Computed values

1. Al2GeO6Zn [No. 187], external pressure of 3 GPa: LAK density of states within about 0.2 eV of the Fermi level 0.071 states/eV per atom
2. Pb3ZrTi2O9 [P4/mmm]: DFT-r2SCAN volume 13.0 Å³/atom